crystal	case	method	remark	Bader atomic charge Q of the attacked titanium centre [e]	Bader effective charge of the departing O atom [e]	QTAIM charge of the molecule's N atom [e]	Bader charge of the transferred hydrogen [e]
SrTiO3 with an amorphous structure	reaction Ti-O + NH3 → Ti-NH2 + H-O of one molecule with one Ti-O bond, at one 1.77 Å bond picked for a low transition state, with the attacked Ti bonded to 5 O, and the leaving O to 1 Ti and 3 Sr at angles of 91°, 100° and 147° to the bond, in the product	r2SCAN+rVV10	a learned potential made the glass; other bonds change too; the attacked bond doesn't fully break	2.24	-1.37	-1.44	0.59